DFT results

Task: estimate the WC result for Cd4Zn2Te5Se (space group Cm) (remark: doubtful: it includes the strain energy of another functional's geometry).
Answer: mixing energy relative to Cd6Te5Se and Zn6Te5Se in the Cm structure 6.434 meV/atom